Computed values

We ran r²SCAN on In<sub>4</sub>PdCa (space group Pmma) and found that its Drude plasma frequency is 4.36 eV, its √⟨v_F²⟩ is 7.18 ×10⁵ m/s, its figure of merit ρ<sub>0λ</sub> is 20.0 ×10⁻¹⁶ Ω m², its min. plasma freq. is 3.84 eV, its maximum Drude plasma frequency is 4.77 eV and its ρ<sub>0λ</sub> along the best axis is 18.0 ×10⁻¹⁶ Ω m².

We ran r²SCAN on Al<sub>2</sub>Ru<sub>3</sub>Hf (space group P4/mmm) and found that its Drude plasma frequency is 5.67 eV, its √⟨v_F²⟩ is 5.28 ×10⁵ m/s, its figure of merit ρ<sub>0λ</sub> is 9.53 ×10⁻¹⁶ Ω m², its min. plasma freq. is 5.26 eV, its maximum Drude plasma frequency is 5.86 eV and its ρ<sub>0λ</sub> along the best axis is 9.27 ×10⁻¹⁶ Ω m².